Computed values

Crystal & Space group & Case & Functional & Remark & top zone-centre optical mode [cm⁻¹] \\
\hline
C10H16N4O4 & P21/c & at 1 GPa & r2SCAN+D3(BJ) & without LO-TO splitting & 3241 \\